crystal, symmetry, system, functional, calculated band gap Eg [eV]
SnV2S6, "C2/m, monoclinic", no spin, r2SCAN+D3(BJ), 0.00